First-principles data

When P_O (site 1 of 4) in monoclinic Hf3SnO8 (P2, no. 3) (1 in 16) is calculated with r²SCAN+D3(BJ), the total spin moment ms of the cell is 1 μ_B and the largest local magnetic moment (spin contribution) is 0.195 μ_B.
When cubic PdPt3In4 (Im-3m, no. 229) is calculated with SevenNet-l3i5 (machine-learned potential), the maximum phonon frequency at Γ (simulation cell) is 144.5 cm-1 and the ΔH_mix relative to PdIn (Pm-3m) and PtIn (Pm-3m) is 3.048 meV per atom.
When hexagonal BaPt (11-20) (P63/mmc, no. 194) (7.5 Å film) is calculated with SCAN+rVV10, the surface energy σ is 0.92 J/m2.
We ran PBEsol on Sb substituting for Sn in SrSnS3 (R-3) (1 in 6) (remark: doubtful: the moment doesn't fit the electron count, so bands are partly filled on this k-mesh) and found that its total spin moment ms of the cell is 0.875 μ_B and its largest local magnetic moment (spin contribution) is 0.132 μ_B.
When neutral v_S (site 3 of 3) in hexagonal La3CoGaS7 (P63, no. 173) (24-atom cell) is calculated with AM05 (remark: doubtful: the moment doesn't fit the electron count, so bands are partly filled on this k-mesh), the total spin moment ms of the cell is 5.819 μ_B and the largest local magnetic moment (spin contribution) is 2.203 μ_B.
We ran r²SCAN on rhombohedral PtPdAgB (11-20) (R3m, no. 160) (6.1 Å film) and found that its nearest-neighbor distance averaged over all atoms is 2.219 Å, its film thickness measured between the outermost atomic centers is 4.646 Å and its shortest interatomic distance d_min is 1.988 Å.
We ran r²SCAN on neutral v_Sb (4-fold site) in tetragonal Ca2Rh4InSb3 (P-4m2, no. 115) (30-atom cell) and found that its density of states N(E) averaged over approximately EF ± 0.4 eV is 0.564 states/eV per atom.
We ran LDA on CdZn2STeSe (I212121) (remark: doubtful: it includes the strain energy of another functional's geometry) and found that its heat of formation is -0.41 eV atom⁻¹.